{"compound": "CuS4Sn2", "space_group": "No. 141", "system": "substitutional cadmium on the copper site, 1 in every 4 substituted", "method": "LDA", "remark": "doubtful: it includes the strain energy of another functional's geometry", "ΔE_sub [eV]": 0.03}